With PET-MAD-S 1.6 (machine-learned potential), we obtain for Ba2BiSbO6 (space group R-3) (+1% biaxial strain parallel to (0001), zero out-of-plane strain) an energy relative to the unstrained cell of 2.858 meV/atom and a mean in-plane stress, positive in tension of 2.847 GPa.

Calculations on Cs2NaMnH6 (space group P-3m1) ((0001) in-plane biaxial strain of +1.5%) with MACE-MPA-0 (machine-learned potential) yield an energy relative to the unstrained cell of 1.422 meV/atom and a mean in-plane stress, positive in tension of 0.784 GPa.

With PET-OMat-S (machine-learned potential), we obtain for V2TiZr2N5 (space group R3m) (under uniaxial strain of +1.5% in the [0001] direction, other dimensions fixed) an energy relative to the unstrained cell of 2.763 meV/atom and a uniaxial stress, positive in tension of 5.641 GPa.

Calculations on FeCu2 (space group P21/m) (+3% [100]/[010] shear strain) with MACE-MPA-0 (machine-learned potential) (remark: not the ground state) yield an energy relative to the unstrained cell of 3.007 meV/atom and a shear stress of 2.667 GPa.

Calculations on C12H4F4Cl2Se2 (space group P-1) (-1% uniaxial strain along [010]) with rVV10 yield an energy relative to the unstrained cell of 0.324 meV/atom and a uniaxial stress, positive in tension of -0.817 GPa.

With PET-OMAD-S (machine-learned potential), we obtain for HgB2GeO6 (space group R-3) (-2.25% biaxial strain parallel to (11-20), zero out-of-plane strain) an energy relative to the unstrained cell of 11.29 meV/atom and a mean in-plane stress, positive in tension of -8.530 GPa.

With PET-OMat-S (machine-learned potential), we obtain for TiV2Ta3Ge3 (space group Amm2) (+4.5% [001]/[100] shear strain) an energy relative to the unstrained cell of 10.54 meV/atom and a shear stress of 4.787 GPa.

Calculations on In5As3S3 (space group Pmm2) (+3.6% biaxial strain parallel to (010), zero out-of-plane strain) with DFT (PBEsol) yield an energy relative to the unstrained cell of 17.01 meV/atom and a mean in-plane stress, positive in tension of 2.682 GPa.

With PET-OMAD-S (machine-learned potential), we obtain for MgZr4N5 (space group Immm) (+3% biaxial strain parallel to (001), zero out-of-plane strain) an energy relative to the unstrained cell of 33.54 meV/atom and a mean in-plane stress, positive in tension of 14.61 GPa.

Calculations on NaCaIrH6 (space group P4/nmm) (+1.6% biaxial strain parallel to (001), zero out-of-plane strain) with CHGNet 0.3.0 (machine-learned potential) yield an energy relative to the unstrained cell of 1.471 meV/atom and a mean in-plane stress, positive in tension of 1.268 GPa.

With DFT-LDA, we obtain for Ge4SeTe3 (space group Pm) (uniaxial strain ∥ [100]: +1.6%) an energy relative to the unstrained cell of 0.851 meV/atom and a uniaxial stress, positive in tension of 0.816 GPa.

Calculations on FeNi7B4 (space group Cmm2) (+4.5% [001]/[010] shear strain) with HSE06 hybrid DFT (remark: doubtful) yield an energy relative to the unstrained cell of 5.874 meV/atom and a shear stress of 4.739 GPa.